DFT results

tetragonal PbTiO3 (space group P4mm, No. 99), molybdenum on the lead site (Mo(Pb)); DD-RSH-CAM; shortest Mo–O bond length, q = +1: 1.96 Å; displacement of Mo from the lattice site in charge state +1: 0.58 Å